{"compound": "MoBO3", "space_group": "R-3c", "system": "temperature: 300", "method": "Boltzmann equation in r2SCAN+U", "remark": "without scattering by spins", "average κ_lat (r2SCAN+U, 300 K) [W m⁻¹ K⁻¹]": 37.6, "κ_lat along the lowest-conductivity axis (T = 300 K, BTE, r²SCAN+U) [W m⁻¹ K⁻¹]": 34.41, "ratio of κph along the most conductive direction to that along the least conductive (300 K, Boltzmann equation, r²SCAN+U)": 1.14}